DFT results

diamond cubic Si (space group Fd-3m), Al on Si's site next to interstitial Si by DFT-HSE06 (remark: Al_Si–Si_i(+1) has rearranged away from the named sites) → association energy for E_F at midgap (> 0 is attractive) 1.89 eV, association energy for E_F at the CBM (> 0 is attractive) 0.87 eV, association energy for neutral pair from neutral constituents (> 0 is attractive) 2.06 eV
zircon-type HfSiO4, B dopant on a Si site complexed with a missing O atom by DFT-HSE06 → association energy for E_F at the VBM (> 0 is attractive) 1.35 eV, association energy for E_F at midgap (> 0 is attractive) 2.44 eV, association energy for neutral pair from neutral constituents (> 0 is attractive) 3.65 eV
ZrHfO4 (space group Pc), F dopant on an O site complexed with a Ga dopant on a Hf site, an ordered alloy by DFT-r2SCAN → association energy for F_{O}^+1 + Ga_{Hf}^0 → (F_{O}–Ga_{Hf})^+1 (> 0 is attractive) 0.27 eV, association energy for F_{O}^+1 + Ga_{Hf}^-1 → (F_{O}–Ga_{Hf})^0 (> 0 is attractive) 0.45 eV
monoclinic ZrO2 (space group P21/c), Ga dopant on a Zr site complexed with a Mg dopant on a Zr site by DFT-r2SCAN → association energy for Ga_{Zr}^-1 + Mg_{Zr}^-2 → (Ga_{Zr}–Mg_{Zr})^-3 (> 0 is attractive) -0.17 eV
baddeleyite-type HfO2, Si dopant on a Hf site complexed with a Ti dopant on a Hf site by DFT-r2SCAN (remark: Si_Hf–Ti_Hf(-4) may not be converged; some electrons of Si_Hf(-2) may be the host's own) → association energy for Si_{Hf}^-2 + Ti_{Hf}^-2 → (Si_{Hf}–Ti_{Hf})^-4 (> 0 is attractive) -0.32 eV
beta-Si3N4, Ti dopant on a Si site complexed with a missing N atom by DFT-HSE06 → association energy for Ti_{Si}^0 + V_{N}^+3 → (Ti_{Si}–V_{N})^+3 (> 0 is attractive) 0.53 eV, association energy for Ti_{Si}^0 + V_{N}^+1 → (Ti_{Si}–V_{N})^+1 (> 0 is attractive) 1.00 eV, association energy for Ti_{Si}^0 + V_{N}^0 → (Ti_{Si}–V_{N})^0 (> 0 is attractive) 1.98 eV, association energy for Ti_{Si}^0 + V_{N}^-1 → (Ti_{Si}–V_{N})^-1 (> 0 is attractive) 2.15 eV, association energy for Ti_{Si}^-1 + V_{N}^-1 → (Ti_{Si}–V_{N})^-2 (> 0 is attractive) 1.81 eV, association energy for Ti_{Si}^-1 + V_{N}^-2 → (Ti_{Si}–V_{N})^-3 (> 0 is attractive) 1.30 eV
4H-SiC, Cl dopant on a C site complexed with a Ti dopant on a Si site by DFT-r2SCAN → association energy for Cl_{C}^+3 + Ti_{Si}^0 → (Cl_{C}–Ti_{Si})^+3 (> 0 is attractive) 1.18 eV, association energy for Cl_{C}^+2 + Ti_{Si}^0 → (Cl_{C}–Ti_{Si})^+2 (> 0 is attractive) 1.20 eV, association energy for Cl_{C}^+1 + Ti_{Si}^0 → (Cl_{C}–Ti_{Si})^+1 (> 0 is attractive) 1.21 eV, association energy for Cl_{C}^0 + Ti_{Si}^0 → (Cl_{C}–Ti_{Si})^0 (> 0 is attractive) 1.01 eV, association energy for Cl_{C}^-1 + Ti_{Si}^0 → (Cl_{C}–Ti_{Si})^-1 (> 0 is attractive) 0.86 eV
C-type Y2O3, O self-interstitial complexed with the O self-interstitial by PBE0 (remark: O_i–O_i(-4) is lower with its parts further apart) → association energy for O_{i}^-2 + O_{i}^-2 → (O_{i}–O_{i})^-4 (> 0 is attractive) -1.29 eV
low quartz (SiO2), As dopant on a Si site complexed with a P dopant on a Si site by DFT-HSE06 → association energy for As_{Si}^+1 + P_{Si}^+1 → (As_{Si}–P_{Si})^+2 (> 0 is attractive) -1.21 eV
CdTe, Na dopant on a Cd site complexed with a missing Te atom by DFT-HSE06 → association energy for Na_{Cd}^-1 + V_{Te}^+2 → (Na_{Cd}–V_{Te})^+1 (> 0 is attractive) 0.86 eV, association energy for Na_{Cd}^-1 + V_{Te}^0 → (Na_{Cd}–V_{Te})^-1 (> 0 is attractive) 0.57 eV
AlN, C dopant on a N site complexed with a Ge dopant on an Al site by DFT-HSE06 → association energy for C_{N}^0 + Ge_{Al}^+1 → (C_{N}–Ge_{Al})^+1 (> 0 is attractive) 0.65 eV, association energy for C_{N}^-1 + Ge_{Al}^+1 → (C_{N}–Ge_{Al})^0 (> 0 is attractive) 1.44 eV, association energy for C_{N}^-1 + Ge_{Al}^-1 → (C_{N}–Ge_{Al})^-2 (> 0 is attractive) 0.16 eV
alpha-quartz GeO2 (space group P3121), F dopant on an O site complexed with a Si dopant on a Ge site by DFT-r2SCAN (remark: F_O–Si_Ge(-1) has rearranged away from the named sites) → association energy for F_{O}^-1 + Si_{Ge}^0 → (F_{O}–Si_{Ge})^-1 (> 0 is attractive) -0.38 eV